Ta₂CuAl₅ (P4/mmm)
functional: PET-OMAD-S (machine-learned potential)
shear modulus (Hill average): 79.01 GPa
Young's modulus (Hill average): 196.0 GPa
elastic constant C11: 202.3 GPa
elastic constant C12: 123.1 GPa
elastic constant C13: 64.16 GPa
elastic constant C33: 227.6 GPa

PtSeO₄ (I-4)
functional: GGA-PBEsol
shear modulus (Hill average): 33.49 GPa
Young's modulus (Hill average): 82.97 GPa
elastic constant C11: 195.6 GPa
elastic constant C12: -22.06 GPa
elastic constant C13: 33.13 GPa
elastic constant C33: 51.55 GPa

Mg₂Hg₃S₄Se (R3m)
functional: PET-OMAD-S (machine-learned potential)
shear modulus (Hill average): 14.77 GPa
Young's modulus (Hill average): 40.68 GPa
elastic constant C11: 81.51 GPa
elastic constant C12: 46.84 GPa
elastic constant C13: 39.51 GPa
elastic constant C33: 82.76 GPa

TiNi5P (P4/mmm)
functional: PET-OMat-S (machine-learned potential)
shear modulus (Hill average): 78.64 GPa
Young's modulus (Hill average): 206.8 GPa
elastic constant C11: 266.4 GPa
elastic constant C12: 148.6 GPa
elastic constant C13: 144.0 GPa
elastic constant C33: 269.3 GPa

Ta₂ZnAl (Amm2)
functional: PET-MAD-S 1.6 (machine-learned potential)
shear modulus (Hill average): 55.58 GPa
Young's modulus (Hill average): 149.2 GPa
Poisson's ratio (Hill average): 0.342
longitudinal speed of sound in a polycrystal: 4.448 km/s
transverse speed of sound in a polycrystal: 2.178 km/s
elastic Debye temperature: 288.5 K

Ta₄Pt (C2/m)
functional: PET-OMat-S (machine-learned potential)
shear modulus (Hill average): 64.24 GPa
Young's modulus (Hill average): 174.4 GPa
highest zone-centre vibration of the computed cell: 179.6 cm⁻¹
Poisson's ratio (Hill average): 0.357
longitudinal speed of sound in a polycrystal: 4.081 km/s
transverse speed of sound in a polycrystal: 1.923 km/s

LaRhGe (I4₁md)
functional: PET-OMat-S (machine-learned potential)
shear modulus (Hill average): 11.68 GPa
Young's modulus (Hill average): 33.62 GPa
elastic constant C11: 98.89 GPa
elastic constant C12: 76.85 GPa
elastic constant C13: 93.63 GPa
elastic constant C33: 133.0 GPa

AgAlSnS₄ (I-4)
functional: PET-OMat-S+D3(BJ) (machine-learned potential)
shear modulus (Hill average): 15.49 GPa
Young's modulus (Hill average): 40.58 GPa
elastic constant C11: 48.73 GPa
elastic constant C12: 22.64 GPa
elastic constant C13: 32.57 GPa
elastic constant C33: 50.25 GPa